Simulation summary

La<sub>4</sub>Pd<sub>5</sub>In (space group P4/mmm); r2SCAN; ΔH<sub>f</sub>: -0.72 eV per atom
Ga<sub>2</sub>Al<sub>2</sub>PSb<sub>3</sub> (space group C2); r2SCAN; ΔH<sub>f</sub>: -0.31 eV per atom
Ca8Zn6AlCd (space group Cmmm); PBEsol; ΔH<sub>f</sub>: -0.21 eV per atom
In<sub>3</sub>B<sub>2</sub>As<sub>2</sub>Sb<sub>3</sub> (space group R3m); r2SCAN; ΔH<sub>f</sub>: 0.39 eV per atom
MnAu<sub>5</sub>Sb (space group P4/mmm); MACE-MPA-0 (machine-learned potential); ΔH<sub>f</sub>: -0.01 eV per atom
MgZrN<sub>2</sub> (space group I4<sub>1</sub>/amd); HSE06 (remark: doubtful: it includes the strain energy of another functional's geometry); ΔH<sub>f</sub>: -1.54 eV per atom
VB<sub>4</sub> (space group Immm); N12; ΔH<sub>f</sub>: -0.40 eV per atom
Mn2Hg2STe3 (space group R3m); PBEsol (remark: not the ground state); ΔH<sub>f</sub>: -0.04 eV per atom
NbVInC (space group P-3m1); LDA (remark: doubtful: it includes the strain energy of another functional's geometry); ΔH<sub>f</sub>: -0.46 eV per atom
BeCdHgSe3 (space group P3m1); HSE06; ΔH<sub>f</sub>: -0.54 eV per atom
ScPt<sub>5</sub>In<sub>2</sub> (space group I4/mmm); PBEsol; ΔH<sub>f</sub>: -0.70 eV per atom
Ta<sub>2</sub>MoRu<sub>8</sub>Ni (space group P3m1); PET-OMat-S (machine-learned potential); ΔH<sub>f</sub>: 0.09 eV per atom
ScPb<sub>2</sub>PO<sub>6</sub> (space group P4/mmm); r2SCAN; ΔH<sub>f</sub>: -1.99 eV per atom
GeSiCSn (space group Pmm2); optB88-vdW (remark: doubtful: it includes the strain energy of another functional's geometry); ΔH<sub>f</sub>: 0.51 eV per atom
Cd<sub>2</sub>Hg<sub>4</sub>Se<sub>3</sub>S<sub>3</sub> (space group P1); WC (remark: doubtful: it includes the strain energy of another functional's geometry); ΔH<sub>f</sub>: -0.38 eV per atom
AgN4Sr8 (space group R-3m, no. 166); PBEsol; ΔH<sub>f</sub>: -0.58 eV per atom